Simulation summary

## KReO4 [I41/a]
DFT-r2SCAN results
magnetic moment: 0.00 μB per atom

## GaY3N [#221]
DFT-r2SCAN results
magnetic moment: 0.00 μB per atom

## Bi2Sc5 [#62]
DFT-PBEsol results
remark: the magnetic order is undecided
magnetic moment: 0.00 μB per atom

## CaSrGe [#62]
HSEsol results
magnetic moment: 0.00 μB per atom

## YBa5O6 [#12]
r²SCAN+rVV10 results
magnetic moment: 0.00 μB per atom

## In2Sr2S5 [#164]
r²SCAN+rVV10 results
magnetic moment: 0.00 μB per atom

## Y4IrTe [Pnma]
DFT-r2SCAN results
remark: the magnetic order is undecided
magnetic moment: 0.07 μB per atom

## ordered HgSe0.75S0.25 [#154]
r²SCAN+rVV10 results
magnetic moment: 0.00 μB per atom

## InSeBr [P21/c]
r²SCAN+rVV10 results
magnetic moment: 0.00 μB per atom

## B1 radium selenide
r²SCAN+rVV10 results
magnetic moment: 0.00 μB per atom

## SrZnBr4 [I41/a]
DFT-r2SCAN results
magnetic moment: 0.00 μB per atom

## Mn3Ag [Pm-3m]
DFT-r2SCAN results
magnetic moment: 0.00 μB per atom

## Al3Ti5N [#193]
DFT-r2SCAN results
magnetic moment: 0.00 μB per atom

## Al2Cu2Se3S [#5]
r²SCAN+rVV10 results
magnetic moment: 0.00 μB per atom

## cubic perovskite rubidium magnesium fluoride [#221]
rev-vdW-DF2 results
magnetic moment: 0.00 μB per atom

## Cu2BeSnTe4 [I-4]
DFT-r2SCAN results
magnetic moment: 0.00 μB per atom

## W2GaNaO8 [#13]
r²SCAN+U results
magnetic moment: 0.00 μB per atom

## Zr2Fe3Al [P63/mmc]
DFT-r2SCAN results
magnetic moment: 0.00 μB per atom

## AgLaOTe [#129]
DFT-HSE06 results
magnetic moment: 0.00 μB per atom

## SbI3Br2Cl6 [P-1]
optB86b-vdW results
magnetic moment: 0.00 μB per atom

## RuSn [P213]
DFT-r2SCAN results
magnetic moment: 0.00 μB per atom

## La4Ge2Bi [#122]
DFT-r2SCAN results
remark: the magnetic order is undecided
magnetic moment: 0.10 μB per atom

## HfTaN2 [P4/mmm]
DFT-r2SCAN results
magnetic moment: 0.00 μB per atom

## CrMg2O4 [#227]
r²SCAN+U results
magnetic moment: 0.00 μB per atom

## zinc metagermanate ilmenite
r²SCANh results
magnetic moment: 0.00 μB per atom

## VMnO4 [#63]
r²SCAN+U+rVV10 results
magnetic moment: 0.00 μB per atom

## Sn3Mg2O8 [#212]
DFT-r2SCAN results
magnetic moment: 0.00 μB per atom

## SrCaLaBiO6 [Pc]
DFT-HSE06 results
magnetic moment: 0.00 μB per atom

## V3Mo2Ru [Cmmm]
DFT-r2SCAN results
magnetic moment: 0.00 μB per atom

## Cu7Pd [#225]
DFT-r2SCAN results
magnetic moment: 0.00 μB per atom

## LiInP2O7 (lithium indium diphosphate) [#4]
DFT-HSE06 results
magnetic moment: 0.00 μB per atom

## Sr2Bi2O2S3 [C2/m]
DFT-HSE06 results
magnetic moment: 0.00 μB per atom